First-principles data

formula, symmetry, system, theory, result
tetragonal OsMnSi4, #123, -, PBEsol+DMFT, largest screened d-shell local moment in the paramagnetic phase 0.293 Bohr magnetons; maximum instantaneous local moment of a d shell 1.789 Bohr magnetons; quasiparticle mass enhancement 1.260
trigonal Al3PdFe2, #164, -, PBEsol+DMFT, largest screened d-shell local moment in the paramagnetic phase 0.298 Bohr magnetons; maximum instantaneous local moment of a d shell 1.648 Bohr magnetons; quasiparticle mass enhancement 1.461
tetragonal Al2Ru3W, #123, under biaxial strain of +1% in the (100) plane, PBEsol+DMFT, largest screened d-shell local moment in the paramagnetic phase 0.065 Bohr magnetons; maximum instantaneous local moment of a d shell 1.483 Bohr magnetons; quasiparticle mass enhancement 1.090
monoclinic VYOSe2, #12, pressure: 5 GPa, PBEsol+DMFT, largest screened d-shell local moment in the paramagnetic phase 2.141 Bohr magnetons; maximum instantaneous local moment of a d shell 2.475 Bohr magnetons
hexagonal RhLaGe, #187, constrained to the LaNiGe lattice, PBEsol+DMFT, largest screened d-shell local moment in the paramagnetic phase 0.064 Bohr magnetons; maximum instantaneous local moment of a d shell 1.174 Bohr magnetons; quasiparticle mass enhancement 1.047
Sc2TiSiC, P4/mmm, -, PBEsol+DMFT, largest screened d-shell local moment in the paramagnetic phase 0.286 Bohr magnetons; maximum instantaneous local moment of a d shell 1.614 Bohr magnetons; quasiparticle mass enhancement 1.177
tetragonal Zn6MoZr, #123, -, PBEsol+DMFT, largest screened d-shell local moment in the paramagnetic phase 0.306 Bohr magnetons; maximum instantaneous local moment of a d shell 1.803 Bohr magnetons; quasiparticle mass enhancement 1.096
HfZrMoZn, P4mm, -, PBEsol+DMFT, largest screened d-shell local moment in the paramagnetic phase 0.108 Bohr magnetons; maximum instantaneous local moment of a d shell 1.714 Bohr magnetons; quasiparticle mass enhancement 1.043